Computed values

1. orthorhombic Mn3K2O4 (Ibam, no. 72): r2SCAN+rVV10 volume 14.4 Å³/atom
2. tetragonal Ga5ZnHf2 (P4/mmm, no. 123): DFT (PBE) energy of formation -0.36 eV/atom
3. tetragonal NbNdNaKO5 (P4/nmm, no. 129): DFT (r2SCAN) density 4.64 g/cm³, energy above competing phases -20 meV/atom
4. FeO (P-4m2): r2SCAN+U spin polarisation of a current along its best direction 0.0 %, largest altermagnetic splitting 0.00 eV, mean altermagnetic splitting 0.000 eV, lead of the best altermagnetic order over the best other -8.2 meV per magnetic atom
5. orthorhombic Cu2Si2PN5 (Cmc2_1, no. 36): DFT (r2SCAN) density 4.79 g/cm³, energy above competing phases 105 meV/atom, cohesive energy 5.05 eV/atom
6. BaIn2SiS6 (Cc): hybrid DFT (HSE06) calculated least direct gap 3.58 eV
7. BeGaAlO4 (R3m): DFT (r2SCAN) net moment 0.00 μB/atom
8. hexagonal Ga2Pd6Ge (P-62m, no. 189): DFT (PBE) shear modulus 28 GPa, Young's modulus 79 GPa